Calculated properties

Within transition-state theory on PBEsol, isolated Cu_ad on Ru(0001) with a 1/4 ML N adlayer (remark: not checked against measurements; the added element's arrangement is assumed; the prefactor is assumed, and may be tenfold off) is found to have a rate per path of hopping in the easiest direction (25 °C) of 1.2e+10 s⁻¹, a rate per path of hopping in the easiest direction (100 °C) of 5.4e+10 s⁻¹ and a rate per path of hopping in the easiest direction (250 °C) of 3.1e+11 s⁻¹.

Vacancy-mediated migration of Sc in ZrN (space group Fm-3m, #225) (on Zr's site, paired with a vacancy of Zr) was studied in r2SCAN (remark: not checked against measurements), where its solute-vacancy binding energy (positive if they attract) equals 0.01 eV.

The band of the Si-O stretch of O bonded to Hf and Si (mixed with the Hf-O stretch of O bonded to Hf and Si; one mode per cell) at the reacting site before the step Hf-O-H* + Hf(NMe2)4 → Hf-O-Hf(NMe2)3* + HNMe2 (earlier: HfCl4 binds at O-H and loses Cl as HCl, then H2O replaces the grafted group's Cl with OH, releasing HCl (three times)) on α-cristobalite SiO2(101) with 4.9 single silanols per nm² (1.6 nm² cell) was studied in r2SCAN+rVV10 (remark: such values missed their lab check in r2SCAN+rVV10), where its harmonic wavenumber equals 1051 cm-1 and its harmonic wavenumber with D in place of H equals 1045 cm-1.

Within RPBE, the Mo–C complex (Mo_W–C_S) in 2H-WS2 (2H polytype, at the measured lattice, charge 0, Cs symmetry) is found to have a mean distance from C to 2 W neighbours (for the defect's C) of 2.026 Å.

Within transition-state theory with Eckart tunneling on ωB97M-V//ωB97X-D3(BJ), the bimolecular gas-phase abstraction step NH2 + Si(OCH3)4 → NH3 + Si(OCH2)(OCH3)3 is found to have a log10 of the rate constant in cm³ molecule⁻¹ s⁻¹ (100 °C, high-pressure limit) of -16.2, a log10 of the rate constant in cm³ molecule⁻¹ s⁻¹ (200 °C, high-pressure limit) of -15.7, a log10 of the rate constant in cm³ molecule⁻¹ s⁻¹ (300 °C, high-pressure limit) of -15.2 and a log10 of the rate constant in cm³ molecule⁻¹ s⁻¹ (400 °C, high-pressure limit) of -14.8.

Within LAK on r2SCAN geometries, a Ga atom (bonded to 4 O and 1 H; to 5 O without the defect; 1.90 Å from the defect) at an O vacancy holding one H (charge -1; as H on metal; the missing O was bonded to 2 Ga and 2 Zn; nearest metals Ga at 1.6 Å, Ga at 2.1 Å, Zn at 2.4 Å, Zn at 3.3 Å and Zn at 3.4 Å) in amorphous Ga-Zn mixed oxide with a molar Ga-to-Zn ratio of 2:1 (remark: such values missed their lab check; a learned potential made the glass; metals trap two of the electrons; includes a lasting rearrangement of the glass) is found to have a quadrupole coupling C_Q of ⁷¹Ga of -23.1 MHz.

A Zn atom (bonded to 4 O; 2.84 Å from the defect) at an O vacancy with one H 2.5 Å away (charge -1; as H on metal; the missing O was bonded to 1 In and 3 Zn; the metals nearest to the vacant site are Zn at 1.5 Å, Zn at 1.7 Å, In at 2.1 Å, Zn at 2.1 Å and Zn at 3.1 Å) in amorphous In-Zn mixed oxide with a molar In-to-Zn ratio of 1:3 was studied in r2SCAN (remark: not checked against measurements; a learned potential made the glass; it may ionize in a larger cell; metals trap two of the electrons, and in HSE06 such forms are almost never as stable as charge +1; without the cell's charged background, about 0.2 eV higher per unit of positive charge; with the core hole its sign may differ), where its initial-state Zn 1s binding-energy shift (relative to its element's mean in the defect-free film) equals 0.22 eV and its initial-state Zn 1s binding-energy shift (relative to the same atom without the defect) equals 0.02 eV.

SiH3 adsorbate on a bare m-HfO2(-111) slab (coverage 0.76 per nm², intact) was studied in rev-vdW-DF2//r2SCAN+rVV10 (remark: not checked against measurements), where its adsorption energy (negative if bound) equals -1.39 eV.

Within one-shot HSE06 on r2SCAN+rVV10 orbitals and geometries, a free-standing (001) film of 6 cation layers cut from monoclinic (P21/c) Hf0.5Zr0.5O2 (Hf and Zr in alternate planes, 2×1 cell, bare, doped with 2 Gd for Hf and 1 O vacancy per 53 Å² cell, dopants in the second cation layer at the face with the lower vacuum level before doping) (remark: not checked against measurements; includes a lasting rearrangement of the host; the k-mesh can miss a band edge; 4f levels left out) is found to have an ionisation energy (face with the higher vacuum level before doping) of 8.88 eV, an ionisation energy (face with the lower vacuum level before doping) of 7.82 eV, an electron affinity (face with the higher vacuum level before doping) of 3.86 eV, an electron affinity (face with the lower vacuum level before doping) of 2.80 eV and a theoretical band gap (counting any surface states) of 5.02 eV.

Within PBE0-D3(BJ)//ωB97X-D3(BJ), the gas-phase reaction Ru(C2H5)Cp(CO) + Si(NH2)(OSiH3)3 → RuH(NHSi(OSiH3)3)(C2H5)Cp(CO) (second reactant: a molecular model of an amino group on oxide; surface modeled: silicon oxynitride) (remark: not checked against measurements) is found to have an activation enthalpy at 298 K (from separated reactants, singlet path) of 58.3 kJ/mol.

thermal ALD of Ni on Ni(111) using Ni(dmap)2 followed by H2O (doses: 10 Pa for 2 s then 100 Pa for 10 s, with 5 s purges, dmap: 1-dimethylamino-2-propoxide) was studied in a mean-field microkinetic model on optB88-vdW//rev-vdW-DF2 (worse than guessing on published processes) (remark: this model missed its lab check; the model has no sink for the precursor's carbon, so any that stays limits growth; unlimited, CVD-like growth from an endless supply of gas, with solid C favoured), where its net Ni growth per cycle (300 °C) equals 31 atoms/nm² and its net Ni growth per cycle (400 °C) equals 88 atoms/nm².

Al(CH3)3* → Al(CH3)2* + CH3* on CH3-precovered (6.6 nm⁻²) Al/Co-terminated CoAl(110) (0.91 nm² cell) was studied in rev-vdW-DF2 (remark: this method missed its lab check on clean surfaces' barriers; the layer rearranges into a higher form than its reference, and a lower one may exist; only an estimate, as no saddle converged; it binds differently on the clean surface; DFT didn't follow the whole path; the clean surface's value is doubtful), where its energy of the transition state less that on the clean surface, both relative to the gas equals 2.43 eV.